Compound, Space group, Theory, Computed least direct gap [eV]
PbSb2Te4, #166, HSE06 hybrid DFT, 0.61
CuNa2Sb, #63, HSE06 hybrid DFT, 1.26
MgCs2Br4, #62, HSE06 hybrid DFT, 5.44
ZrMgN2, #166, HSE06 hybrid DFT, 3.18
LiAuF4, I4/mcm, HSE06 hybrid DFT, 3.95
SrBaNH, #160, r2SCAN+rVV10, 1.94
RbScTe2, R-3m, HSE06 hybrid DFT, 2.28
SrPb2N2, P-3m1, r2SCAN meta-GGA, 0.72